DFT results

When TiCrAlC in P63mc is calculated with r²SCAN, the net spin moment is 0.00 μB/atom.
We ran r²SCAN on CrCaNaH<sub>6</sub> in #216 and found that its net spin moment is 0.00 μB/atom.
When Cr<sub>4</sub>FeCuSe<sub>8</sub> in #216 is calculated with r²SCAN, the average net Bader charge per Cu atom is 0.48 e, the average net Bader charge per Fe atom is 1.07 e, the average net Bader charge per Cr atom is 1.26 e and the average net Bader charge per Se atom is -0.82 e.
When VNpNa<sub>2</sub>O<sub>6</sub> in #12 is calculated with r²SCAN, the CB effective mass m<sub>e</sub>* at 8° from the a* direction is 1.0 m0, the m<sub>e</sub>* along b is 4.0 m0 and the electron effective mass along a direction 8° from [001] is 4.2 m0.
We ran r²SCAN on LaMgPdAg in R3m and found that its CIE L* is 78, its a* is 3, its b* coordinate in CIELAB colour space is 15 and its colour coordinate C* (CIELAB) is 15.
We ran r²SCAN on AlGa<sub>2</sub>Ag<sub>6</sub> in #2 and found that its CIE L* is 89, its a* is 0.00, its b* coordinate in CIELAB colour space is 1 and its colour coordinate C* (CIELAB) is 1.
We ran r²SCAN on RhZnSr<sub>2</sub>O<sub>6</sub> in #225 and found that its shortest Rh–O bond length is 1.92 Å, its shortest Zn–O bond length is 2.03 Å and its shortest Sr–O bond length is 2.79 Å.
We ran r²SCAN on ScCuSi in P-62m and found that its calculated E<sub>g</sub> is 0.00 eV.
When CoY<sub>7</sub>I<sub>12</sub> in #148 is calculated with r2SCAN+rVV10, the average QTAIM atomic volume of Y is 17.3 Å³, the average QTAIM atomic volume of Co is 34.5 Å³ and the average QTAIM atomic volume of I is 47.4 Å³.
When HeAs2O3 in Fd-3m is calculated with r2SCAN+rVV10, the formation energy relative to the convex hull is 14 meV/atom, the cohesion energy is 3.51 eV/atom and the crystallographic density D<sub>x</sub> is 3.83 g/cm3.
We ran r²SCAN on Pd<sub>12</sub>Y<sub>3</sub>Sb in #123 and found that its CIE L* is 76, its a* is -2, its b* coordinate in CIELAB colour space is -4 and its colour coordinate C* (CIELAB) is 4.
When YTl<sub>2</sub>KCl<sub>6</sub> in #14 is calculated with r2SCAN+rVV10, the potassium 3p occupation number per atom is 6.0, the occupied K 3p band center relative to the valence band maximum is -11.55 eV, the thallium 6s occupation number per atom is 2.0, the occupied Tl 6s band center relative to the valence band maximum is -2.67 eV, the thallium 6p occupation number per atom is 0.7 and the yttrium 4d occupation number per atom is 1.6.